crystal & symmetry & case & theory & remark & average DOS within approximately ±0.2 eV of the Fermi level [states/eV per atom] \\
\hline
(010)-oriented CaRh$_{2}$B$_{2}$ surface & Fddd, no. 70 & slab thickness = 6.9 Å & r²SCAN+SOC & - & 0.371 \\
LaRhPdSbAs & - & (100)-oriented film, roughly 9 angstroms thick, using the ordered phase's crystallographic axes & DFT (r2SCAN) & - & 0.540 \\
(11$\bar{2}$0)-oriented ScZrN$_{2}$ surface & R$\bar{3}$m, no. 166 & slab thickness = 9.6 Å & HSE12s & doubtful & 0.326 \\
(10$\bar{1}$0)-oriented CaLa$_{2}$Ag$_{6}$ surface & P6/mmm, no. 191 & slab thickness = 21.4 Å & hybrid DFT (HSE06) & - & 0.576 \\